Computed values

We ran r2SCAN meta-GGA on Tl2Mn2O7 (space group Fd-3m) and found that its formation energy is -1.47 eV/atom.
We ran r²SCAN+rVV10 on trigonal MoTeSe (space group P$\bar{3}$m1, no. 164) and found that its formation energy is -0.50 eV/atom.
We ran r²SCAN+rVV10 on orthorhombic niobium nickel selenide Nb$_{2}$NiSe$_{5}$ (space group Cmcm, no. 63) and found that its formation energy is -0.85 eV/atom.
We ran r²SCAN+rVV10 on orthorhombic bismuth indium sulfide BiInS$_{2}$ (space group Cmcm, no. 63) and found that its formation energy is -0.40 eV/atom.
We ran r2SCAN meta-GGA on IrTe2 (space group C2/m) and found that its formation energy is -0.34 eV/atom.
We ran HSEsol on monoclinic ordered Ga$_{0.0625}$Al$_{1.9375}$SiTe (space group P2, no. 3) and found that its formation energy is -0.19 eV/atom.
When TiNi3Si2 (space group C2/m) is calculated with r2SCAN meta-GGA, the formation energy is -0.62 eV/atom.
We ran r2SCAN meta-GGA on trigonal calcium tin oxide Ca$_{9}$Sn$_{3}$O$_{2}$ (space group P$\bar{3}$m1, no. 164) and found that its formation energy is -1.44 eV/atom.
When monoclinic In$_{3}$PTe$_{3}$ (space group Cm, no. 8) is calculated with r2SCAN meta-GGA, the formation energy is -0.41 eV/atom.
When tetragonal lutetium niobium silicide LuNbSi (space group P4/nmm, no. 129) is calculated with r2SCAN meta-GGA, the formation energy is -0.70 eV/atom.
We ran r2SCAN meta-GGA on BaAl2Si2 (space group I4/mmm) and found that its formation energy is -0.36 eV/atom.
When tetragonal niobium oxide NbO$_{2}$ (space group I4$_{1}$/a, no. 88) (without spin polarization) is calculated with r2SCAN meta-GGA, the formation energy is -2.79 eV/atom. In experiments on NbO2 (deformed rutile, I41/a), the formation enthalpy is -188.9 kcal/mol, or -2.731 eV/atom (298.15 K, third-law analysis of data at 1177-1361 K, equilibrium with Cr).
When α-rhombohedral B is calculated with r2SCAN meta-GGA, the formation energy is 0.00 eV/atom. Experiment gives B (amorphous) a formation enthalpy of 4 kJ/mol (298.15 K).
When monoclinic Li$_{5}$GeAs$_{3}$ (space group C2/c, no. 15) is calculated with r²SCAN+rVV10, the formation energy is -0.60 eV/atom.
We ran r2SCAN meta-GGA on ScAl7Ti8N16 (space group P-1) and found that its formation energy is -1.61 eV/atom.
We ran HSE06+D3 on rhombohedral molybdenum nitride Mo$_{3}$N$_{2}$ (space group R$\bar{3}$m, no. 166) and found that its formation energy is -0.41 eV/atom.
When cubic TiVMo$_{2}$ intermetallic (space group Fm$\bar{3}$m, no. 225) is calculated with r2SCAN meta-GGA, the formation energy is -0.06 eV/atom.
We ran r²SCAN+U on cubic calcium titanium oxide Ca$_{6}$TiO$_{8}$ (space group Fm$\bar{3}$m, no. 225) and found that its formation energy is -3.33 eV/atom.
When orthorhombic magnesium manganese aluminum sulfide MgMnAlS$_{4}$ (space group Imma, no. 74) is calculated with r2SCAN meta-GGA, the formation energy is -1.23 eV/atom.
We ran r2SCAN meta-GGA on monoclinic Cu$_{2}$CdGeTe$_{2}$S$_{2}$ (space group C2, no. 5) and found that its formation energy is -0.35 eV/atom.
We ran r2SCAN meta-GGA on orthorhombic Sc$_{5}$Sn$_{4}$ intermetallic (space group Pnma, no. 62) and found that its formation energy is -0.73 eV/atom.
We ran r²SCAN+rVV10 on Co2Ta9S6 (space group P-62m) and found that its formation energy is -0.83 eV/atom.
When monoclinic Ca$_{3}$TeO$_{6}$ (space group P2$_{1}$/c, no. 14) is calculated with r²SCAN+rVV10, the formation energy is -2.70 eV/atom.
When cubic VAu$_{7}$ intermetallic (space group Fm$\bar{3}$m, no. 225) is calculated with r²SCAN+rVV10, the formation energy is 0.02 eV/atom.